Compound	Symmetry	expt.	Functional	Result
Ca1 Li2 P2	No. 139	-	LAK	ρ 2.23 g/cm³
Bi2 Pt1 Zr6	No. 189	-	DFT-r2SCAN	ρ 9.40 g/cm³; energy relative to the most stable decomposition products -55 meV per atom; atomisation energy per atom 5.54 eV/atom; DOS at the Fermi level 0.63 per eV per atom
Fe3NiP2	Pmc21	-	DFT-r2SCAN	ρ 7.29 g/cm³; energy relative to the most stable decomposition products 57 meV per atom; atomisation energy per atom 4.56 eV/atom; DOS at the Fermi level 0.39 per eV per atom
hexagonal iron germanide	No. 191	-	DFT-r2SCAN	ρ 7.27 g/cm³; atomisation energy per atom 4.26 eV/atom; DOS at the Fermi level 0.642 per eV per atom
Al1 C1 Ta1 Ti1	No. 186	-	DFT-r2SCAN	ρ 7.94 g/cm³; energy relative to the most stable decomposition products -8 meV per atom; atomisation energy per atom 6.70 eV/atom; DOS at the Fermi level 0.32 per eV per atom
vysotskite (palladium sulfide)	No. 84	density 6.7 g/cm³ (300 K), cohesive energy 724 kJ/mol (heats of formation)	DFT-r2SCAN	ρ 6.61 g/cm³; energy relative to the most stable decomposition products -128 meV per atom; atomisation energy per atom 3.99 eV/atom
La1 Li2 O7 Ta2	No. 139	-	DFT-r2SCAN	ρ 7.24 g/cm³; energy relative to the most stable decomposition products 53 meV per atom; atomisation energy per atom 6.62 eV/atom; DOS at the Fermi level 0.11 per eV per atom
As1 Ir1 Zr1	No. 62	-	DFT-r2SCAN	ρ 11.93 g/cm³; energy relative to the most stable decomposition products 77 meV per atom; atomisation energy per atom 6.21 eV/atom; DOS at the Fermi level 0.13 per eV per atom
Ti5Si3	P63/mcm	density 4.4 g/cm³	DFT-r2SCAN	ρ 4.38 g/cm³; energy relative to the most stable decomposition products -37 meV per atom; atomisation energy per atom 5.48 eV/atom; DOS at the Fermi level 0.49 per eV per atom
Al1 Ni1 O6 Te1	No. 102	-	r²SCAN+U	ρ 5.75 g/cm³
Ti2TcFe	Fm-3m	-	DFT-r2SCAN	ρ 7.43 g/cm³; energy relative to the most stable decomposition products 6 meV per atom; atomisation energy per atom 5.45 eV/atom; DOS at the Fermi level 0.47 per eV per atom
Ag2 O6 Te1 Zr1	No. 12	-	r²SCAN+rVV10	ρ 7.24 g/cm³; energy relative to the most stable decomposition products -6 meV per atom; atomisation energy per atom 4.84 eV/atom
RbPO2F2	Pnma	-	DFT-r2SCAN	ρ 3.08 g/cm³; energy relative to the most stable decomposition products -1 meV per atom; atomisation energy per atom 4.64 eV/atom
CaPbTe2	P4/mmm	-	r²SCAN+rVV10	ρ 6.27 g/cm³; energy relative to the most stable decomposition products 8 meV per atom; atomisation energy per atom 3.78 eV/atom
Co1 Sc1	No. 221	-	DFT-r2SCAN	ρ 5.58 g/cm³; energy relative to the most stable decomposition products -78 meV per atom; atomisation energy per atom 4.67 eV/atom; DOS at the Fermi level 0.29 per eV per atom
aluminum selenate	No. 148	density 3.62 g/cm³ (rhombohedral, powder, X-ray density)	DFT-r2SCAN	ρ 3.61 g/cm³; energy relative to the most stable decomposition products -23 meV per atom; atomisation energy per atom 4.29 eV/atom
Sc2PbS	R3m	-	rev-vdW-DF2	ρ 6.47 g/cm³; energy relative to the most stable decomposition products 33 meV per atom; DOS at the Fermi level 0.59 per eV per atom
Be1 P4 Si2 Zn1	No. 82	-	LAK	ρ 2.91 g/cm³; energy relative to the most stable decomposition products 15 meV per atom
Cu1 Ni3	No. 139	-	DFT-r2SCAN	ρ 9.31 g/cm³; energy relative to the most stable decomposition products 41 meV per atom; atomisation energy per atom 4.41 eV/atom; DOS at the Fermi level 0.83 per eV per atom
Hg1 Li2 Se4 Sn1	No. 121	Hg1 Li2 Se4 Sn1 (Pmn21): density 5.219 g/cm³ (single crystal, calculated from X-ray cell)	r²SCAN+rVV10	ρ 5.24 g/cm³; energy relative to the most stable decomposition products -12 meV per atom; atomisation energy per atom 3.07 eV/atom
KNaMg2Si4O10F2	C2/m	-	DFT-r2SCAN	ρ 2.90 g/cm³; energy relative to the most stable decomposition products -30 meV per atom; atomisation energy per atom 5.79 eV/atom
C2 Hf2 Ti1	No. 12	-	DFT-r2SCAN	ρ 10.16 g/cm³; energy relative to the most stable decomposition products 50 meV per atom; atomisation energy per atom 7.40 eV/atom; DOS at the Fermi level 0.33 per eV per atom
O1 Ti6	No. 163	-	DFT-r2SCAN	ρ 4.73 g/cm³; energy relative to the most stable decomposition products -12 meV per atom; atomisation energy per atom 5.31 eV/atom; DOS at the Fermi level 0.53 per eV per atom
K2 S5 Sn2	No. 15	density 3.35 g/cm³ (monoclinic, calculated from the measured cell, X-ray)	r²SCAN+rVV10	ρ 3.36 g/cm³; energy relative to the most stable decomposition products -25 meV per atom; atomisation energy per atom 3.62 eV/atom
Ca1 La3 Pt2	No. 26	-	DFT-r2SCAN	ρ 8.20 g/cm³; energy relative to the most stable decomposition products 27 meV per atom; atomisation energy per atom 5.08 eV/atom; DOS at the Fermi level 0.87 per eV per atom
CsPOS2	Pnna	-	r²SCAN+rVV10	ρ 3.10 g/cm³; energy relative to the most stable decomposition products 24 meV per atom; atomisation energy per atom 4.04 eV/atom
CaTi3O7	Pnma	-	r²SCAN+U	ρ 3.37 g/cm³; energy relative to the most stable decomposition products 100 meV per atom
Cu2 Ga1 S3	No. 9	-	DFT-r2SCAN	ρ 4.46 g/cm³; energy relative to the most stable decomposition products -4 meV per atom; atomisation energy per atom 3.83 eV/atom; DOS at the Fermi level 0.50 per eV per atom
B6 Ba2 Ca1 O12	No. 148	-	r²SCAN+rVV10	ρ 3.72 g/cm³; energy relative to the most stable decomposition products 8 meV per atom; atomisation energy per atom 6.70 eV/atom
Fe1 Mg1 Pt6	No. 225	-	DFT-r2SCAN	ρ 17.47 g/cm³; energy relative to the most stable decomposition products -6 meV per atom; atomisation energy per atom 5.53 eV/atom; DOS at the Fermi level 0.76 per eV per atom
1T-zirconium ditelluride	-	density 6.38 g/cm³	rev-vdW-DF2	ρ 6.43 g/cm³; energy relative to the most stable decomposition products -52 meV per atom; DOS at the Fermi level 0.33 per eV per atom
Fe1 Ga2 Mn1	No. 123	-	DFT-r2SCAN	ρ 7.72 g/cm³; energy relative to the most stable decomposition products 27 meV per atom; atomisation energy per atom 3.55 eV/atom; DOS at the Fermi level 0.35 per eV per atom